Computed values

Formula	System	Theory	Remark	E<sub>t</sub> − E<sub>V</sub> (+1/0, ML WSe<sub>2</sub>) [eV]
Se vacancy–N complex near the amorphous Al<sub>2</sub>O<sub>3</sub>/monolayer WSe<sub>2</sub> interface	at a depth of 1.6 Å in single-layer WSe<sub>2</sub> from interface 1	HSE06+D3(BJ)	one site in one model; one charge is only metastable; includes a wider rearrangement of the stack; this method missed its lab check	-0.19